First-principles data

BaCo₂GeO₆ (space group #139) by r2SCAN+U => calculated density 5.17 g/cm³, E_hull (compound itself excluded from the hull) 275 meV per atom
AlCuPY (space group #11) by r2SCAN+rVV10 => calculated density 4.89 g/cm³, E_hull (compound itself excluded from the hull) 57 meV per atom, cohesive energy 4.94 eV atom⁻¹, N(E_F) 0.15 per eV per atom
ordered In₀.₅Ga₁.₅O₃ (space group #193) by DFT-r2SCAN => calculated density 6.06 g/cm³, E_hull (compound itself excluded from the hull) 216 meV per atom, cohesive energy 4.61 eV atom⁻¹
O₄PdRu₂ (space group #6) by DFT-r2SCAN => calculated density 7.89 g/cm³, E_hull (compound itself excluded from the hull) 146 meV per atom, cohesive energy 4.88 eV atom⁻¹, N(E_F) 0.46 per eV per atom
BeGe₂P₂ (space group #119) by r2SCAN+rVV10 => calculated density 3.91 g/cm³, E_hull (compound itself excluded from the hull) 36 meV per atom, cohesive energy 4.06 eV atom⁻¹
Tb2Tc2O7 (space group Fd-3m) by DFT-r2SCAN => calculated density 7.73 g/cm³, E_hull (compound itself excluded from the hull) -53 meV per atom
Zn3InBi3 (space group C222) by r2SCAN+rVV10 => calculated density 7.59 g/cm³, E_hull (compound itself excluded from the hull) 148 meV per atom, cohesive energy 2.05 eV atom⁻¹, N(E_F) 0.25 per eV per atom
Si₃SrW₅ (space group #65) by DFT-r2SCAN => calculated density 10.42 g/cm³, E_hull (compound itself excluded from the hull) 244 meV per atom, cohesive energy 6.17 eV atom⁻¹, N(E_F) 0.64 per eV per atom
Bi4TeS5 (space group P-3m1) by r2SCAN+rVV10 => calculated density 6.78 g/cm³, E_hull (compound itself excluded from the hull) 144 meV per atom, cohesive energy 3.09 eV atom⁻¹
Pd₂Si (space group #139) by DFT-r2SCAN => calculated density 8.71 g/cm³, cohesive energy 4.91 eV atom⁻¹, N(E_F) 0.357 per eV per atom; vs experiment: Pd2Si (hexagonal, large cell, P-62m): density 9.46 g/cm³
LaVS4 (space group P1) by r2SCAN+rVV10 => calculated density 4.01 g/cm³, E_hull (compound itself excluded from the hull) 63 meV per atom, cohesive energy 5.14 eV atom⁻¹, N(E_F) 0.09 per eV per atom
GeSc₂ (space group #139) by DFT-r2SCAN => calculated density 4.34 g/cm³, cohesive energy 4.74 eV atom⁻¹, N(E_F) 0.722 per eV per atom
ordered Mg₀.₈Hg₀.₂O (space group #87) by r2SCAN+rVV10 => calculated density 6.02 g/cm³, E_hull (compound itself excluded from the hull) 136 meV per atom, cohesive energy 4.60 eV atom⁻¹
La₂Pd₂S₅ (space group #87) by r2SCAN+rVV10 => calculated density 5.33 g/cm³, E_hull (compound itself excluded from the hull) 106 meV per atom, cohesive energy 5.16 eV atom⁻¹
BiO₆V₃ (space group #12) by r2SCAN+U+rVV10 => calculated density 6.06 g/cm³, E_hull (compound itself excluded from the hull) 123 meV per atom
AuLi₂Sb (space group #216) by r2SCAN+rVV10 => calculated density 7.94 g/cm³, E_hull (compound itself excluded from the hull) -1 meV per atom, cohesive energy 3.01 eV atom⁻¹, N(E_F) 0.05 per eV per atom
Mn₂O₉Sr₅ (space group #12) by r2SCAN+U => calculated density 5.33 g/cm³
SiTe₃ (space group #146) by r2SCAN+rVV10 => calculated density 5.01 g/cm³, E_hull (compound itself excluded from the hull) 96 meV per atom, cohesive energy 3.05 eV atom⁻¹
BaNaO₆ReTa (space group #216) by DFT-PBEsol => calculated density 8.27 g/cm³, E_hull (compound itself excluded from the hull) 53 meV per atom, N(E_F) 0.11 per eV per atom
Be₃N₂ (space group #51) by DFT-r2SCAN => calculated density 2.74 g/cm³, cohesive energy 5.35 eV atom⁻¹; vs experiment: Be3N2 (α, cubic, Ia-3): density 2.71 g/cm³ (theoretical)
MoO₆Tl₂ (space group #15) by DFT-r2SCAN => calculated density 7.85 g/cm³, E_hull (compound itself excluded from the hull) 75 meV per atom, cohesive energy 4.27 eV atom⁻¹
Al₃O₇V (space group #5) by DFT-r2SCAN => calculated density 3.80 g/cm³, E_hull (compound itself excluded from the hull) 50 meV per atom, cohesive energy 6.22 eV atom⁻¹
CRuW₂ (space group #38) by DFT-r2SCAN => calculated density 15.71 g/cm³, E_hull (compound itself excluded from the hull) 129 meV per atom, cohesive energy 7.44 eV atom⁻¹, N(E_F) 0.41 per eV per atom
GaMn₃Zn₂ (space group #164) by DFT-r2SCAN => calculated density 7.14 g/cm³, E_hull (compound itself excluded from the hull) 15 meV per atom, cohesive energy 2.72 eV atom⁻¹, N(E_F) 0.28 per eV per atom
Ge₂Li₃₆Ni₉O₃₁ (space group #5) by r2SCAN+U => calculated density 3.35 g/cm³, E_hull (compound itself excluded from the hull) 43 meV per atom
NbP2Se7 (space group C2/m) by r2SCAN+rVV10 => calculated density 4.43 g/cm³, E_hull (compound itself excluded from the hull) -3 meV per atom, cohesive energy 3.64 eV atom⁻¹
CaGe₂InRu (space group #59) by DFT-r2SCAN => calculated density 6.42 g/cm³, E_hull (compound itself excluded from the hull) 70 meV per atom, cohesive energy 4.13 eV atom⁻¹, N(E_F) 0.34 per eV per atom
Ag4Cu3F10 (space group Immm) by r2SCAN+U => calculated density 6.10 g/cm³, E_hull (compound itself excluded from the hull) 51 meV per atom
Li2Mn2GeO5 (space group Imm2) by DFT-r2SCAN => calculated density 4.03 g/cm³, E_hull (compound itself excluded from the hull) 94 meV per atom, cohesive energy 4.74 eV atom⁻¹
CuPt₄Sb₃ (space group #72) by r2SCAN+rVV10 => calculated density 13.59 g/cm³, E_hull (compound itself excluded from the hull) 131 meV per atom, cohesive energy 4.86 eV atom⁻¹, N(E_F) 0.35 per eV per atom
Co₈Mg₇N₈Zn (space group #115) by DFT-r2SCAN => calculated density 4.65 g/cm³, E_hull (compound itself excluded from the hull) 210 meV per atom, cohesive energy 3.98 eV atom⁻¹, N(E_F) 0.11 per eV per atom
Mg3MnFe4Mo4O16 (space group C2/m) by r2SCAN+U => calculated density 5.20 g/cm³, E_hull (compound itself excluded from the hull) 8 meV per atom